4H-SiC, Pd on the Si site, at the h site of Si, total magnetic moment 1 μ_B for q = +1 and 2 μ_B for q = 0 / HSE (remark: such values missed their lab check) / E$_{rel}$ (q = +1, from the q = 0 geometry): 0.27 eV / mean number of phonons emitted (Huang–Rhys factor) on relaxing in charge state +1 from the charge 0 geometry: 4.2 / ħΩ (charge +1, +1/0 configuration coordinate): 54 meV / E$_{rel}$ (q = 0, from the q = +1 geometry): 0.29 eV / mean number of phonons emitted (Huang–Rhys factor) on relaxing in charge state 0 from the charge +1 geometry: 4.3 / ħΩ (charge 0, +1/0 configuration coordinate): 57 meV
amorphous InGaZnO4 (cooled at 3 K/ps), In atom (neighbours O at 2.08, 2.14, 2.15, 2.22, 2.24 and 2.30 Å; nearest metal Zn at 2.92 Å; 4.73 Å from the defect) at an O vacancy (charge +1; the missing O was bonded to 1 Ga and 2 Zn; nearest metals Ga at 1.8 Å, Zn at 2.1 Å, Zn at 2.1 Å, Zn at 3.2 Å and Zn at 3.5 Å) / r²SCAN (remark: a learned potential made the glass; this form is never the stable one in HSE06) / spin-up minus spin-down s-electron count in the atomic PAW sphere: 0.003 electrons / p-electron spin moment of the atom within its PAW sphere: 0.000 electrons / d contribution to the atomic spin moment inside the PAW sphere: 0.000 electrons
a-Si$_{3}$N$_{4}$ surface model with 4.3 NH$_{2}$ sites and 4.3 NH sites per nm², etch step (*N)2(*NH)Si(NH2) + HF(g) → (*N)2(*NH)SiF + NH3(g) (HF replacing NH2, with a neighbouring group of the surface as the proton's relay), scission of the 1.71 Å bond at the Si with starting Si-N bonds of 1.71, 1.71, 1.81 and 1.85 Å, in-plane cell area 1.16 nm² / HSE06-D3(BJ)//r²SCAN+rVV10 (remark: not checked against measurements; its edge-sharing tetrahedra may be unusually reactive; one patch of a glass that a learned potential made; one site of one small amorphous model; other bonds change too; the surface is metastable, as it has a lower form) / E$_{rxn}$ (non-interacting products minus non-interacting reactants): -0.86 eV / ΔE (separated reactants → adsorbed products): -1.22 eV / desorption energy of the gas-phase product: 0.36 eV
reaction C6H6* → CHCHCHCHCHCH* on Al-terminated γ-TiAl(110) / r²SCAN+rVV10//rev-vdW-DF2 (remark: the same calculation in rev-vdW-DF2 missed its lab check; the slab's lower magnetic state isn't used) / forward barrier E$_{a}$,fwd, referenced to the adsorbed reactant: 1.33 eV / apparent activation energy relative to the gas-phase reactant: 0.83 eV